Calculated properties

Formula	Space group	Functional	Modulus of elasticity in shear [GPa]	Young's modulus E [GPa]
IrCu<sub>3</sub>	P6<sub>3</sub>/mcm	r2SCAN	53	147